β-Cu2V2O7 by r2SCAN -> average QTAIM atomic volume of Cu 10.8 Å³, average QTAIM atomic volume of V 7.6 Å³, average QTAIM atomic volume of O 15.5 Å³
LaRuZn4 in Cmmm by r2SCAN -> average QTAIM atomic volume of La 24.1 Å³, average QTAIM atomic volume of Ru 20.2 Å³, average QTAIM atomic volume of Zn 19.1 Å³
Ba5As2O2 in Fmmm by r2SCAN+rVV10 -> average QTAIM atomic volume of Ba 29.8 Å³, average QTAIM atomic volume of As 49.4 Å³, average QTAIM atomic volume of O 19.6 Å³
Ti2FeCoRh2Al2 in P-4m2 by r2SCAN -> average QTAIM atomic volume of Ti 9.0 Å³, average QTAIM atomic volume of Fe 15.4 Å³, average QTAIM atomic volume of Co 15.3 Å³, average QTAIM atomic volume of Rh 22.1 Å³, average QTAIM atomic volume of Al 6.2 Å³